Simulation summary

crystal & system & functional & remark & log₁₀ of the uptake-rate ratio of TiSi$_{2}$(001) to SiO$_{2}$ at 150 °C \\
\hline
TiSi$_{2}$(001) (C54, bare) vs. SiO$_{2}$ (amorphous, 4.1 OH/nm²) & initial uptake of tricarbonyl(trimethylenemethane)ruthenium after the inhibitor trimethoxy(propyl)silane (100 Pa; a layer with a one-molecule gap in each cell wherever it stays), precursor pressure of 10 Pa & transition-state theory on r2SCAN+rVV10 (no better than guessing on published processes) & this method missed its lab check on sticking probabilities; first steps on ideal surfaces, not a film's selectivity; one patch of a glass that a learned potential made; the reference surface relaxed to a lower form; the slab has a lower form; this approach missed its lab check on selectivity; uptake on TiSi2(001) is rough & 7.6 \\